r2SCAN+rVV10 run on orthorhombic CoGaTaS₅ in Pnma finished: net magnetization = 0.0 μB/atom
r2SCAN run on tetragonal scheelite bismuth vanadium tetraoxide finished: modulus of rigidity = 47 GPa, elastic modulus = 126 GPa